carbon dangling bond (three silicon neighbors) with added hydrogen near the interface between SiO2 and the polar faces of 4H-SiC (model 2), 1.0 Å into the 4H-SiC from interface 2, the C face, (000-1), of 4H-SiC against SiO2 | r2SCAN meta-GGA (remark: one site in one model; this method missed its lab check) | C-H bond length (charge state 0): 1.095 Å | harmonic C-H stretch wavenumber (charge state 0): 3050 cm-1 | anharmonic C-H stretch wavenumber (charge state 0): 2931 cm-1 | harmonic C-D stretch wavenumber (charge state 0): 2239 cm-1 | anharmonic C-D stretch wavenumber (charge state 0): 2174 cm-1